DFT results

HSE06 on r2SCAN geometries gives an O atom (of a hydroxyl; neighbours Zn at 1.97 Å (which has 4 O), In at 2.12 Å (4 O), In at 2.49 Å (6 O); H at 0.975 Å; 0.97 Å from the defect) at interstitial H (charge +1; as a hydroxyl; nearest metals Zn at 2.4 Å, In at 2.6 Å, In at 2.9 Å, In at 3.1 Å and Ga at 3.2 Å) in a-InGaZnO4 (low density, 5.24 g/cc) (remark: such values missed their lab check; a learned potential made the glass) a ¹⁷O quadrupolar coupling constant C_Q of -6.33 MHz and a quadrupolar asymmetry parameter ηQ of 0.52.